DFT results

r²SCAN+rVV10 gives the TiN/o-ZrO2/TiN stack in short circuit ((001)-oriented Pca2_1 film, Ti-terminated (111) electrodes) (8 cation planes thick, rock-salt TiN strained to fit the film, abrupt single-domain model, polarization counted from cubic fluorite, with 1 O removed for each outermost cation at its top interface, polarized toward the top interface, planes counted from the interface that the polarization points away from) (remark: not checked against measurements; the film became distorted at an interface) an average cation Bader charge in cation layer 1 of 2.20 e, an average cation Bader charge in cation layer 2 of 2.67 e, an average cation Bader charge in cation layer 3 of 2.68 e, an average cation Bader charge in cation layer 4 of 2.68 e, an average cation Bader charge in cation layer 5 of 2.68 e and an average cation Bader charge in cation layer 6 of 2.66 e.